Computed values

formula; case; functional; remark; length of the F–Mo bond [Å]; length of the hydrogen bond accepted from oxygen, measured between H and the acceptor [Å]; z − z(top heavy atom of the adsorbate-free surface) [Å]
hydroxylated α-Al2O3(0001), with 15.3 bridging OH per nm²; "F atom (in F3Mo; bonded to Mo; accepting an H bond from O; one of 3 alike) of the adsorbed product of the step O-H* + (O)2MoF4* → (O)3MoF3* + HF (earlier: MoF6 binds at O-H and loses F as HF, then the grafted group loses F as HF to another O-H), coverage 0.73 per nm²"; r²SCAN+rVV10; the product may have lower forms; 1.94; 1.76; 2.1